thermal ALD of Ir on Ir(111) using Ir(Me-amd)(CO)2 and N2H4, doses: 10 Pa for 2 s then 100 Pa for 10 s, with 5 s purges, Me-amd: N,N'-dimethylacetamidinate / a mean-field microkinetic model on optB88-vdW//rev-vdW-DF2 (worse than guessing on published processes) (remark: this model missed its lab check; the model has no sink for the precursor's carbon, so any that stays limits growth; self-limited growth, with solid C favoured; growth that counts as self-limited may still rise with the dose) / net Ir atom uptake per ALD cycle at 200 °C: 1.5 atoms/nm²
thermal ALD of IrSi on Si-terminated IrSi(011) (axes b < a < c) from Ir(C2H4)2Cp, then SiHCl3, then H2, doses: 10 Pa for 2 s then 100 Pa for 10 s then 100 Pa for 10 s, with 5 s purges / a mean-field microkinetic model on r²SCAN+rVV10//rev-vdW-DF2 (worse than guessing on published processes) (remark: this model missed its lab check; growth from the precursor alone may be false; the model has no sink for the precursor's carbon, so any that stays limits growth; self-limited growth; the amount may depend on the film's assumed reach) / net Ir atom uptake per ALD cycle at 400 °C: 1.6 atoms/nm² / net Si atom uptake per ALD cycle at 400 °C: 2.1 atoms/nm²